formula  space group  system  functional  result
rhombohedral perovskite LaCuO3  -  uniaxial strain ε = -2% along [0001]  DFT (r2SCAN)  spectral reflectance at 589 nm 42.24 %; RI at 589 nm 1.269; 589 nm extinction coefficient 1.908; RI at 193 nm 2.078; 193 nm extinction coefficient 1.024
Ni2SiSe4  Fd-3m  -  optPBE-vdW  formation energy from the elements -0.21 eV atom⁻¹